elementary step CNH₂* → CNH* + H* on the Al/Cu-terminated θ-CuAl₂(101) surface; r2SCAN+rVV10//rev-vdW-DF2 (remark: the same calculation in rev-vdW-DF2 missed its lab check); activation energy from the adsorbed reactant 1.10 eV
loss of one O atom from adsorbed HCOOH to the Rh(211) surface, leaving CHOH* and O*, at a CH₂CHCH₂ precoverage of 2.8 per nm², periodic surface cell of 1.07 square nanometres; RPBE//rev-vdW-DF2 (remark: the barrier may be too high, as the path starts above the reactants' lowest state; the layer rearranges into a higher form than its reference, and a lower one may exist; the reactant is unbound in this method, so this means little); activation energy from the adsorbed reactant 1.55 eV
hydrogen transfer from cyclo[C(CHCH₃)CHCHCHCH]* to the Ni/Si-terminated NiSi(010) surface (axes b < a < c), giving cyclo[C(CHCH₂)CHCHCHCH]* + H*; optB88-vdW//rev-vdW-DF2 (remark: the same calculation in rev-vdW-DF2 missed its lab check); activation energy from the adsorbed reactant 1.45 eV; energy of the activated complex relative to the reactant in the gas phase -1.56 eV
cleavage of AlH₃Cl* into AlH₂Cl* + H* on a D0₂₃ ZrAl₃(110) slab terminated by Al; r2SCAN+rVV10//rev-vdW-DF2 (remark: the same calculation in rev-vdW-DF2 missed its lab check); activation energy from the adsorbed reactant 0.11 eV
Al(C₂H₅)₂I* → Al(C₂H₅)I* + C₂H₅* on the Al/Cu-terminated η2-CuAl(001) surface, indexed with b < c < a; rev-vdW-DF2 (remark: this method missed its lab check); activation energy from the adsorbed reactant 0.14 eV; energy of the activated complex relative to the reactant in the gas phase -1.76 eV
reaction Hf(N(CH3)2)(NH3)(Cp)* → Hf(NH3)(Cp)* + N(CH3)2* on Hf/N-terminated HfN(100); rev-vdW-DF2 (remark: this method missed its lab check); activation energy from the adsorbed reactant 1.08 eV
reaction Si3H8* → SiH3SiHSiH3* + H* on Si-terminated tetragonal MoSi2(112) precovered with 3.6 (Cp) per nm², periodic surface cell of 1.65 square nanometres; optB88-vdW//rev-vdW-DF2 (remark: the same calculation in rev-vdW-DF2 missed its lab check on clean surfaces' barriers; the barrier may be too high, as the path starts above the reactants' lowest state; the layer rearranges into a higher form than its reference, and a lower one may exist; the search may have missed a lower arrangement of the layer); activation energy from the adsorbed reactant 1.40 eV; energy of the activated complex relative to the reactant in the gas phase 0.83 eV
splitting of surface-bound NH₃ into surface-bound NH₂ and H on the Al/Ni-terminated (110) face of NiAl already carrying 6.4 NH adsorbates per square nanometer, periodic surface cell of 0.94 square nanometres; rev-vdW-DF2 (remark: this method missed its lab check on clean surfaces' barriers; the surface itself rearranges); activation energy from the adsorbed reactant 0.95 eV